Within HSE, a neutral Cd-on-Te antisite defect (Cd<sub>Te</sub>) in Cd<sub>3</sub>Se<sub>2</sub>Te<sub>2</sub>Zn in Amm2, No. 38 (supercell of 32 atoms) is found to have an average outward relaxation of the first-neighbor shell around the defect of 0.029 Å and a maximum atomic displacement in the host lattice of 0.785 Å. Fe<sub>3</sub>MnNi in I4mm, No. 107 was studied in MEAM (force field), where its G<sub>VRH</sub> equals 60.26 GPa, its E<sub>VRH</sub> equals 160.6 GPa, its C<sub>11</sub> equals 191.1 GPa, its C<sub>12</sub> equals 136.4 GPa, its C<sub>13</sub> equals 145.3 GPa and its C<sub>33</sub> equals 206.3 GPa. Within r2SCAN+SOC, the (11-20) surface of Sc2AsSe in R-3m (9.5 Å film) is found to have a density of states within about 0.2 eV of the Fermi energy of 0.487 states/eV per atom. Within HSE, La5YNi4Au4 in P-1 is found to have an atomic volume of 23.6 Å^3/atom. Hf2Fe2Ir4Co3NiGa4 in Fmm2 was studied in GGA-PBEsol, where its density of states within about 0.4 eV of the Fermi energy equals 0.544 states/eV per atom, its spin polarisation in the vicinity of the Fermi level equals -41.24 %, its maximum atom-resolved spin moment equals 2.629 Bohr magnetons and its enthalpy of mixing ΔH<sub>mix</sub> from the P-4m2 end members HfFeIr<sub>2</sub>Co<sub>2</sub>Ga<sub>2</sub> and HfFeIr<sub>2</sub>Ni<sub>2</sub>Ga<sub>2</sub> equals -3.656 meV atom⁻¹. A neutral Au vacancy in Hf3IrAu2Al3 in P31m (27-atom cell) was studied in r2SCAN+SOC, where its density of states within about 0.4 eV of the Fermi energy equals 0.472 states/eV per atom. Within GGA-PBEsol, CdI<sub>6</sub>InRb in P312, No. 149 is found to have a conduction-band effective mass of 0.52 m0. Within r²SCAN, LaY3Bi2AsTe in C2/m is found to have a computed band gap of 0.00 eV. A Mg substitutional on Bi (Mg<sub>Bi</sub>) in BiGaO<sub>3</sub> in Pmc2<sub>1</sub>, No. 26 (1-in-6 replacement) was studied in LDA (remark: doubtful: it includes the strain energy of another functional's geometry), where its substitution energy E<sub>sub</sub> equals -0.92 eV. V substituting for Si in hexagonal WSi2 in P6222 (1 in 18) was studied in r2SCAN+D3(BJ), where its substitution energy E<sub>sub</sub> equals 0.91 eV. Ag<sub>2</sub>GeIn<sub>2</sub>O<sub>6</sub>(110) in C2/m, No. 12 (9.4 Å thick) was studied in HISS (remark: doubtful: it includes the strain energy of another functional's geometry), where its surface energy γ equals 1.10 J m-2. An antimony dopant on a tin site in Na₂CoSnO₄ in No. 10 (1/4 substitution) was studied in GGA-PBEsol, where its computed energy gap between occupied and unoccupied states equals 0.000 eV. Within GGA-PBEsol, Sn2BiSbSe5 in Cm is found to have an E<sub>form</sub> of -0.34 eV atom⁻¹. BiCs<sub>2</sub>F<sub>6</sub>(10-10) in P-3m1, No. 164 (11.2 Å thick) was studied in r2SCAN+SOC, where its E<sub>vac</sub> − E<sub>F</sub> equals 5.08 eV. MgS<sub>2</sub>Se<sub>2</sub>Zn<sub>3</sub> in Pmm2, No. 25 was studied in GGA-PBEsol, where its computed band gap equals 1.74 eV. Fe<sub>7</sub>Si(100) in I4/mmm, No. 139 (7.9 Å thick) was studied in GGA-PBEsol, where its E<sub>vac</sub> − E<sub>F</sub> equals 5.03 eV. Within GGA-PBEsol, Mn substituting for Ir in IrCo6 in P-6m2 (16.7% Mn) (remark: doubtful: differences from other cells or methods may come from unequal k-meshes, smearings or other settings) is found to have a net spin magnetization integrated over the cell of 54.37 Bohr magnetons. Within HSE, CaO<sub>5</sub>Se<sub>2</sub>(001) in C2/c, No. 15 (13.4 Å thick) is found to have an E<sub>vac</sub> − E<sub>VBM</sub> of 7.34 eV. Within HSE, AsGa<sub>5</sub>InNP<sub>4</sub> in R3, No. 146 is found to have a conduction-band effective mass of 0.11 m0. NPtZr<sub>3</sub>(110) in Cmcm, No. 63 (12.8 Å thick) was studied in PET-OMAD-S (machine-learned potential), where its surface energy γ equals 1.94 J m-2. Within LDA, the (001) surface of Pb2STe in C2/m (14.3 Å film) is found to have a computed min. direct gap of 0.490 eV. Within MACE-MPA-0 (machine-learned potential), a neutral Hg interstitial in Cd3Hg3SeTe5 in P3m1 (36-atom cell, from the pure elements) is found to have a defect formation energy of 0.85 eV. As<sub>2</sub>CaCu<sub>2</sub>Sr in P-3m1, No. 164 was studied in SevenNet-0 (machine-learned potential), where its atomic volume equals 21.4 Å^3/atom. A neutral S vacancy (V<sub>S</sub>) (site 1 of 3) in Cd<sub>3</sub>Mg<sub>2</sub>S<sub>3</sub>Te<sub>2</sub> in Cm, No. 8 (30-atom supercell, elemental reference states) was studied in r²SCAN, where its defect formation energy equals 4.76 eV.